Calculated properties

[DFT-PBEsol] SnGe11 in #157, Si substitutional on Ge (SiGe) (site 3 of 5), sublattice concentration 1/66: substitution energy = 0.11 eV
[r2SCAN+D3(BJ)-ATM] CaSnTeO6 in #149, (11-20) surface, 5.3 Å slab: electron affinity (EA) = 5.02 eV
[DFT-PBEsol] SnGe5 in #186, P substitutional on Ge (PGe) (site 4 of 5), sublattice concentration 1/40 (remark: doubtful: the moment doesn't fit the electron count, so bands are partly filled on this k-mesh): net μ_spin per cell = 0.742 μ_B, max. atomic spin moment ms = 0.050 μ_B
[DFT-PBEsol] Zr2Pd9Ge in #123, Ti substitutional on Zr (TiZr), sublattice concentration 1/4: electronic density of states near the Fermi level (within about 0.4 eV) = 0.249 states/eV per atom